Simulation summary

DFT-r2SCAN predicts that the Cu Σ9(221) GB containing interstitial S at site 1, interstitial C at site 3, a loose-site Cu vacancy and a tight-site S substitution has a grain boundary expansion of 2.38 angstrom and a specific resistance of 2.223 fΩ m².

the mean of r2SCAN and BEEF-vdW gives O/Cu(111) at +0.5% strain an O adsorption energy at 1/4 ML coverage of -1.57 eV, an incremental adsorption energy of O from 1/4 to 1/2 ML coverage of -0.27 eV, a differential O chemisorption energy (1/2 → 1 ML) of 1.15 eV, a ΔΦ at 1/4 ML of 0.99 eV, an ω⊥ of adsorbed O at θ = 1/4 ML of 461 cm⁻¹ and an energy change on swapping the surface and subsurface layers under oxygen of 0.00 eV atom⁻¹.

r2SCAN (VASP, relaxed, k points: 4) predicts that S for Si in plane 1 (site 1, with 2 Ge and 2 Si as neighbours) at a contact of amorphous Ti0.50(Si,Ge)0.50 on Si0.5Ge0.5, sample 11 has an E_seg relative to the bulk of -1.46 eV, a change in electron Schottky barrier height of -0.139 eV and a dopant-induced volume change of -0.687 Å^3.

r2SCAN (VASP, on a learned potential's structure, cutoff ev: 450, mesh ang: 32, semicore: True) predicts that a Ru (10-15) grain boundary with interstitial S at site 3 and substitutional O at the loose site has an energy of segregation per defect of -1.52 eV.

a tunnelling model on HSE06+SOC gives P substituting for Si in atomic plane 2 of the interface between amorphous Ti0.50(Si,Ge)0.50 and Si0.5Ge0.5 (site 1, 4 Si nearest neighbours, sample 3) a log10(contact resistivity in ohm-cm²) of -9.10.

r2SCAN (our DFT code, on a learned potential's structure, grain ang: 13.5, mesh ang: 32, relaxed ang: 9) gives the Cu Σ27(115) GB with S segregated to the large-volume substitutional site in the 2× supercell an energy of segregation per defect of -0.65 eV and a grain boundary energy of 0.48 J/m2.

HSE06 (our DFT code, free layers: 2, k points: 12, layers: 4) gives oxygen on a monolayer of Pd on Ir(111) at +1% strain an O adsorption energy at 1/4 ML coverage of -0.81 eV and a ΔΦ at 1/4 ML of 1.07 eV.

r2SCAN (VASP, on a learned potential's structure, cutoff ev: 700) predicts that interfacial He migration in Si(110)/SiO2 (model B, path Si⁰-Si¹⁺-O, entry 28: r(Si-Si) = 2.34 Å, θ(Si-O-Si) = 133°) has a formation energy E_f relative to the atom in bulk crystalline Si of -1.18 eV.